Computed values

At the HSE06+D3(BJ) level, Sc3GaN4 in R-3m shows a calculated band gap E_g of 1.55 eV.
According to r2SCANh, Cu2InAlSe4 in I-4 (+3% uniaxial strain along [100]) has a calculated band gap E_g of 1.31 eV.